1. ZrPtS2Se2 (Pm), sheet, 2 layers: rev-vdW-DF2 average distance from each atom to its closest neighbor 2.479 angstrom, geometric thickness (center to center of the outermost atoms) 9.209 angstrom, mean interlayer distance 5.922 angstrom